DFT results

Compound; Case; Theory; Remark; C_Q (e²qQ/h) of ¹⁷O [MHz]
amorphous InGaZnO4 of low density (4.75 g/cm³); O atom (bonded to 1 Ga and 2 Zn at 1.77 to 1.96 Å), defect-free, quenched sample 7; r2SCAN with semicore states; "such values missed their lab check; a learned potential made the glass"; -4.43